Computed values

Formula, Space group, Theory, Remark, net magnetic moment μ [μB per atom], expt.
Na2MgSn, P63/mmc, DFT-r2SCAN, -, 0.00, -
orthorhombic VBaOF₄, Fdd2, r2SCAN+U, the magnetic order is undecided, 0.14, -
orthorhombic bismuth manganite, -, DFT-r2SCAN, -, 0.80, "BiMnO3 (phase not stated): saturation moment per atom 0.72 μB (bulk, low temperature, per perovskite unit cell)"
RbNa2BO3, Pmmn, DFT-r2SCAN, -, 0.00, -